Calculated properties

* LiBeSO4F (P2_1): r2SCAN crystallographic density D_x 2.34 g/cc, cohesive energy E_c 4.84 eV per atom